Computed values

Within ωB97M-V//ωB97X-D3(BJ), the protolytic elimination of HI from SiH$_{2}$I$_{2}$ + CH$_{3}$CH$_{2}$OH to form SiH$_{2}$IOCH$_{2}$CH$_{3}$ in the gas phase is found to have an enthalpy of reaction at 298 K of -32.1 kJ/mol, a Gibbs free energy of reaction at 100 °C and 1 bar of -27.0 kJ/mol, a Gibbs free energy of reaction at 200 °C and 1 bar of -25.2 kJ/mol, a Gibbs free energy of reaction at 300 °C and 1 bar of -23.4 kJ/mol and a Gibbs free energy of reaction at 400 °C and 1 bar of -21.7 kJ/mol.
the gas-phase insertion SiH(CH3)3 + SiF2 → CH3Si(CH3)2SiHF2 was studied in PW6B95-D3(BJ)//ωB97X-D3(BJ), where its enthalpy of reaction at 298 K equals -120.5 kJ/mol.
the protolysis reaction TaBr$_{5}$(g) + HN(CH$_{3}$)$_{2}$(g) → Ta(N(CH$_{3}$)$_{2}$)Br$_{4}$(g) + HBr(g) was studied in r²SCAN-D4//ωB97X-D3(BJ) (remark: the same calculation in ωB97M-V missed its lab check on transition metals' reaction enthalpies), where its enthalpy of reaction at 298 K equals 2.8 kJ/mol.
Within PBE0-D3(BJ)//ωB97X-D3(BJ), the protolytic elimination of CH$_{4}$ from BF(CH$_{3}$)$_{2}$ + HF to form BF$_{2}$CH$_{3}$ in the gas phase is found to have an enthalpy of reaction at 298 K of -146.5 kJ/mol.
Within ωB97M-V//ωB97X-D3(BJ), the gas-phase silylation reaction AlF$_{3}$ + Si$_{2}$Cl$_{6}$ → Al(SiCl$_{3}$)F$_{2}$ + SiCl$_{3}$F (remark: not checked against measurements) is found to have an enthalpy of reaction at 298 K of 26.1 kJ/mol, a Gibbs free energy of reaction at 100 °C and 1 bar of 17.0 kJ/mol, a Gibbs free energy of reaction at 200 °C and 1 bar of 14.3 kJ/mol, a Gibbs free energy of reaction at 300 °C and 1 bar of 11.6 kJ/mol and a Gibbs free energy of reaction at 400 °C and 1 bar of 8.9 kJ/mol.
the gas-phase ligand exchange SiH(CH3)3 + Si(CH3)3(N(CH3)2) → SiH(CH3)2(N(CH3)2) + Si(CH3)4 was studied in PW6B95-D3(BJ)//ωB97X-D3(BJ) (remark: not checked against measurements), where its enthalpy of reaction at 298 K equals 0.7 kJ/mol.
Within CCSD(T)//ωB97X-D3(BJ), the abstraction reaction RhCl3 + GeH3 → RhCl2 + GeH3Cl in the gas phase (remark: the same calculation in ωB97M-V missed its lab check on transition metals' reaction enthalpies; a ground state's spin is unsure; a large T1 diagnostic) is found to have an enthalpy of reaction at 298 K of -206.4 kJ/mol.
Within ωB97M-V//ωB97X-D3(BJ), the gas-phase oxidative-addition reaction [Rh(acac)(CO)] + H$_{2}$S → [RhH(acac)(SH)(CO)] (acac: acetylacetonate) (remark: this method missed its lab check on transition metals' reaction enthalpies) is found to have an enthalpy of reaction at 298 K of -108.8 kJ/mol, a Gibbs free energy of reaction at 100 °C and 1 bar of -51.1 kJ/mol, a Gibbs free energy of reaction at 200 °C and 1 bar of -35.6 kJ/mol, a Gibbs free energy of reaction at 300 °C and 1 bar of -20.3 kJ/mol and a Gibbs free energy of reaction at 400 °C and 1 bar of -5.1 kJ/mol.
Ir(hfac)(CO)$_{2}$ + CH$_{3}$CH$_{2}$I → Ir(C$_{2}$H$_{5}$)(hfac)I(CO)$_{2}$ (gas phase, oxidative addition) (hfac: hexafluoroacetylacetonate) was studied in ωB97M-V//ωB97X-D3(BJ) (remark: this method missed its lab check on transition metals' reaction enthalpies; the path may end in a higher isomer of the product), where its enthalpy of reaction at 298 K equals -67.8 kJ/mol, its Gibbs free energy of reaction at 100 °C and 1 bar equals 4.2 kJ/mol, its Gibbs free energy of reaction at 200 °C and 1 bar equals 24.4 kJ/mol, its Gibbs free energy of reaction at 300 °C and 1 bar equals 44.5 kJ/mol and its Gibbs free energy of reaction at 400 °C and 1 bar equals 64.5 kJ/mol.
the ligand-exchange pathway from IrF$_{6}$ + Ga(CH$_{3}$)$_{3}$ to Ir(CH$_{3}$)F$_{5}$ + Ga(CH$_{3}$)$_{2}$F in the gas phase was studied in PBE0-D3(BJ)//ωB97X-D3(BJ) (remark: not checked against measurements; strong spin-orbit coupling is left out), where its enthalpy of reaction at 298 K equals -126.1 kJ/mol.
Within PBE0-D3(BJ)//ωB97X-D3(BJ), the ligand-exchange pathway from InCl$_{3}$ + BBr$_{3}$ to InBrCl$_{2}$ + BBr$_{2}$Cl in the gas phase (remark: not checked against measurements) is found to have an enthalpy of reaction at 298 K of -30.3 kJ/mol.
Within PBE0-D3(BJ)//ωB97X-D3(BJ), the gas-phase protolysis Rh(OH)2Cl + H2O → Rh(OH)3 + HCl (remark: the same calculation in ωB97M-V missed its lab check on transition metals' reaction enthalpies) is found to have an enthalpy of reaction at 298 K of 60.6 kJ/mol.
Within PW6B95-D3(BJ)//ωB97X-D3(BJ), the gas-phase oxygen transfer Cu(acac) + N2O → CuO(acac) + N2 (acac: acetylacetonate) (remark: the same calculation in ωB97M-V missed its lab check on transition metals' reaction enthalpies) is found to have an enthalpy of reaction at 298 K of -45.6 kJ/mol.
the gas-phase ligand exchange Co(Me-amd)2 + AlCl3 → Co(Me-amd)Cl + Al(Me-amd)Cl2 (Me-amd: N,N'-dimethylacetamidinate) was studied in PBE0-D3(BJ)//ωB97X-D3(BJ) (remark: not checked against measurements), where its enthalpy of reaction at 298 K equals -109.0 kJ/mol.
the protolysis of Rh(Me-amd)(CO)$_{2}$ by HBr in the gas phase, giving RhBr(CO)$_{2}$ and HMe-amd (HMe-amd: N,N'-dimethylacetamidine, Me-amd: N,N'-dimethylacetamidinate) was studied in ωB97M-V//ωB97X-D3(BJ) (remark: this method missed its lab check on transition metals' reaction enthalpies), where its enthalpy of reaction at 298 K equals 26.0 kJ/mol, its Gibbs free energy of reaction at 100 °C and 1 bar equals 7.3 kJ/mol, its Gibbs free energy of reaction at 200 °C and 1 bar equals 1.6 kJ/mol, its Gibbs free energy of reaction at 300 °C and 1 bar equals -4.1 kJ/mol and its Gibbs free energy of reaction at 400 °C and 1 bar equals -9.8 kJ/mol.
Within PW6B95-D3(BJ)//ωB97X-D3(BJ), the gas-phase protolysis Co(EtCp)2 + CH3OH → Co(CH3O)(EtCp) + EtCpH (EtCpH: 1-ethylcyclopentadiene) (remark: the same calculation in ωB97M-V missed its lab check on transition metals' reaction enthalpies) is found to have an enthalpy of reaction at 298 K of 104.9 kJ/mol.
Within r²SCAN-D4//ωB97X-D3(BJ), the gas-phase protolysis Pt(MeCp)(CH3)3 + CH3C(O)OH → Pt(CH3C(O)O)(CH3)3 + MeCpH (MeCpH: 1-methylcyclopentadiene) (remark: the same calculation in ωB97M-V missed its lab check on transition metals' reaction enthalpies) is found to have an enthalpy of reaction at 298 K of 35.3 kJ/mol.
Within PW6B95-D3(BJ)//ωB97X-D3(BJ), the protolysis reaction ZrCl$_{4}$(g) + CH$_{3}$C(O)OH(g) → Zr(CH$_{3}$C(O)O)Cl$_{3}$(g) + HCl(g) (remark: the same calculation in ωB97M-V missed its lab check on transition metals' reaction enthalpies) is found to have an enthalpy of reaction at 298 K of -10.1 kJ/mol.
the oxidative addition reaction NiCl$_{2}$ + CH$_{4}$ → NiH(CH$_{3}$)Cl$_{2}$ in the gas phase was studied in ωB97M-V//ωB97X-D3(BJ) (ωB97X-V for some structures) (remark: this method missed its lab check on transition metals' reaction enthalpies; a species has a lower, rearranged form), where its enthalpy of reaction at 298 K equals 185.0 kJ/mol, its Gibbs free energy of reaction at 100 °C and 1 bar equals 230.2 kJ/mol, its Gibbs free energy of reaction at 200 °C and 1 bar equals 241.6 kJ/mol, its Gibbs free energy of reaction at 300 °C and 1 bar equals 252.5 kJ/mol and its Gibbs free energy of reaction at 400 °C and 1 bar equals 263.0 kJ/mol.
the gas-phase ligand exchange SiHCl3 + SnCl4 → SiCl4 + SnHCl3 was studied in ωB97M-V//ωB97X-D3(BJ) (remark: not checked against measurements), where its enthalpy of reaction at 298 K equals -20.5 kJ/mol, its Gibbs free energy of reaction at 100 °C and 1 bar equals -19.8 kJ/mol, its Gibbs free energy of reaction at 200 °C and 1 bar equals -19.9 kJ/mol, its Gibbs free energy of reaction at 300 °C and 1 bar equals -20.2 kJ/mol and its Gibbs free energy of reaction at 400 °C and 1 bar equals -20.5 kJ/mol.
Within CCSD(T)//ωB97X-D3(BJ), the ligand-exchange pathway from HfH$_{3}$I + SiH$_{4}$ to HfH$_{4}$ + SiH$_{3}$I in the gas phase (remark: not checked against measurements) is found to have an enthalpy of reaction at 298 K of 135.4 kJ/mol.
Within r²SCAN-D4//ωB97X-D3(BJ), the gas-phase reaction CpMo(CO)2(CH2CHCH2) + TiCl$_{4}$ → CpMo(CO)2Cl + Ti(CH$_{2}$CHCH$_{2}$)Cl$_{3}$ (remark: not checked against measurements) is found to have an enthalpy of reaction at 298 K of 149.6 kJ/mol.
Within PW6B95-D3(BJ)//ωB97X-D3(BJ), the protolytic elimination of CH$_{3}$CHCH$_{2}$ from Ni(CH$_{2}$CHCH$_{2}$)$_{2}$ + HBr to form Ni(CH$_{2}$CHCH$_{2}$)Br in the gas phase (remark: the same calculation in ωB97M-V missed its lab check on transition metals' reaction enthalpies) is found to have an enthalpy of reaction at 298 K of -41.0 kJ/mol.
Within PW6B95-D3(BJ)//ωB97X-D3(BJ), the gas-phase oxygen transfer IrCl(CO)3 + N2O → IrOCl(CO)3 + N2 (remark: the same calculation in ωB97M-V missed its lab check on transition metals' reaction enthalpies; a species has a lower, rearranged form) is found to have an enthalpy of reaction at 298 K of 22.0 kJ/mol.